DFT results

formula & space group & case & functional & remark & result \\
\hline
TiSn3S4Te4 & C2/m & P substituting for S, 1 in 12 & DFT-PBEsol & - & density of states within about 0.4 eV of the Fermi level 0.376 states/eV per atom \\
NbW₄ & I4/m, No. 87 & - & r²SCAN+SOC & - & density of states within about 0.4 eV of the Fermi level 0.377 states/eV per atom \\
YGaAl₂ & P4/mmm, No. 123 & - & HSE12s & - & density of states within about 0.4 eV of the Fermi level 0.299 states/eV per atom \\
La₆YSe₈ & I4/mmm, No. 139 & neutral Y antisite on the La site, 30 atoms/cell & DFT-PBEsol & - & density of states within about 0.4 eV of the Fermi level 0.494 states/eV per atom \\
Mg₂Ni₃As & R-3m, No. 166 & Zn at the Ni position, substitution level 1/12 & vdW-DF3-opt2 & - & density of states within about 0.4 eV of the Fermi level 0.498 states/eV per atom \\
Y₂ScGa₉ & P4/mmm, No. 123 & Lu at the Y position, substitution level 1/4 & hybrid DFT (HSE06) & - & density of states within about 0.4 eV of the Fermi level 0.327 states/eV per atom \\
Ba₃Ca & C2/m, No. 12 & La at the Ca position, substitution level 1/8 & DFT (r2SCAN) & - & density of states within about 0.4 eV of the Fermi level 1.733 states/eV per atom \\
Ti₆CSb₂ & P-62m, No. 189 & neutral N in an interstitial position, 27 atoms/cell & DFT-PBEsol & - & density of states within about 0.4 eV of the Fermi level 0.773 states/eV per atom \\
Nb₇C₃N₄ & P-6m2, No. 187 & P at the N position (site 2 of 2), 8.33% P-doped & WC & - & density of states within about 0.4 eV of the Fermi level 0.484 states/eV per atom \\
Pt₂CuAl & P4/mmm, No. 123 & - & DFT (r2SCAN) & - & density of states within about 0.4 eV of the Fermi level 0.202 states/eV per atom \\
MgCu₂O₃ & Pmmn, No. 59 & C at the O position (5-fold site), 8.33% C-doped & DFT (r2SCAN) & - & density of states within about 0.4 eV of the Fermi level 0.291 states/eV per atom \\
CaPd₂Ag₄ & I4/mmm, No. 139 & neutral missing Pd atom, 28 atoms/cell & optPBE-vdW & - & density of states within about 0.4 eV of the Fermi level 0.346 states/eV per atom \\
Y₅S₇ & C2/m, No. 12 & neutral missing Y atom (site 3 of 3), 36 atoms/cell & hybrid DFT (HSE06) & - & density of states within about 0.4 eV of the Fermi level 0.000 states/eV per atom \\
TaNbW2 & Fm-3m & - & BEEF-vdW & - & density of states within about 0.4 eV of the Fermi level 0.776 states/eV per atom \\
LaNi₂Al₃ & P6/mmm, No. 191 & neutral missing La atom, 36 atoms/cell & v2-sregTM & - & density of states within about 0.4 eV of the Fermi level 0.677 states/eV per atom \\
Rb₂Mo₃As₃ & P-6m2, No. 187 & - & DFT (LDA) & - & density of states within about 0.4 eV of the Fermi level 0.550 states/eV per atom \\
TaMoN & P4/nmm, No. 129 & Nb at the Ta position, substitution level 1/8 & DFT-PBEsol & - & density of states within about 0.4 eV of the Fermi level 0.287 states/eV per atom \\
Ti₈Al & I4/mmm, No. 139 & - & DFT-PBEsol & - & density of states within about 0.4 eV of the Fermi level 1.328 states/eV per atom \\
Cu2Sb2S5 & - & Ti substituting for Sb in a sheet, 1 in 8 & DFT-PBEsol & - & density of states within about 0.4 eV of the Fermi level 0.498 states/eV per atom \\
ZrTiMo2Ge2 & Pmn21 & - & rVV10 & - & density of states within about 0.4 eV of the Fermi level 0.536 states/eV per atom \\
LaInAl & Pnma, No. 62 & Tl at the In position, 25% Tl-doped & hybrid DFT (HSE06) & - & density of states within about 0.4 eV of the Fermi level 0.548 states/eV per atom \\
monoclinic WP₂ & - & S at the P position (8-fold site), substitution level 1/24 & DFT (r2SCAN) & - & density of states within about 0.4 eV of the Fermi level 0.298 states/eV per atom \\
Hf2MoPtSi2 & Pmn21 & - & DFT-PBEsol & - & density of states within about 0.4 eV of the Fermi level 0.558 states/eV per atom \\
In₃GaN₂As₂ & Amm2, No. 38 & - & DFT (r2SCAN) & - & density of states within about 0.4 eV of the Fermi level 0.127 states/eV per atom \\
MnCo2Ge & Fm-3m & Cu substituting for Mn, 1 in 8 & DFT (r2SCAN) & - & density of states within about 0.4 eV of the Fermi level 0.388 states/eV per atom; net spin moment of the cell 40 μB; largest spin moment on one atom 3.342 μB \\
SrAu₁₁Cu & P-1, No. 2 & - & DFT (r2SCAN) & doubtful & density of states within about 0.4 eV of the Fermi level 0.239 states/eV per atom \\
Co₄PtNi₁₅ & P4/mmm, No. 123 & Ga at the Co position (site 1 of 2), 12.5% Ga-doped & DFT-PBEsol & - & density of states within about 0.4 eV of the Fermi level 1.351 states/eV per atom; spin polarisation near the Fermi level -63.43 %; net spin moment of the cell 30.45 μB; largest spin moment on one atom 1.774 μB \\
Ca₂₀InHg₁₁ & Cmm2, No. 35 & - & DFT-PBEsol & - & density of states within about 0.4 eV of the Fermi level 0.904 states/eV per atom \\
Ag3BiSe4 & Pmn21 & neutral Se vacancy (site 1 of 3), 32-atom cell & DFT (r2SCAN) & doubtful: the cells may differ in a second way, such as a distortion that only some of them made, so their differences needn't come from the stated change & density of states within about 0.4 eV of the Fermi level 0.513 states/eV per atom \\
Nb₂VW & P4/mmm, No. 123 & Zr at the vanadium position, substitution level 1/8 & hybrid DFT (HSE06) & not the ground state; doubtful & density of states within about 0.4 eV of the Fermi level 1.003 states/eV per atom \\
La₃Ti₄O₁₂ & Amm2, No. 38 & - & r²SCAN+D3(BJ) & - & density of states within about 0.4 eV of the Fermi level 0.246 states/eV per atom \\
WCoNi₂ & I-4m2, No. 119 & neutral Ni antisite on the W site, 32 atoms/cell & AM05 & - & density of states within about 0.4 eV of the Fermi level 1.050 states/eV per atom \\